Calculated properties

Compound & System & Functional & Remark & ⁵¹V nuclear quadrupole coupling constant (NQCC) [MHz] \\
\hline
anatase (titanium(IV) oxide) & vanadium atom occupying a Ti lattice site, charge +2, spin 1/2, about C1 symmetry, nucleus: V with 6 O at 1.69 to 2.09 Å, part of the defect, 2.09 Å from the atom with the most spin & PBEsol on HSE06 geometries & not checked against measurements; a lower, rearranged state exists & -3.14 \\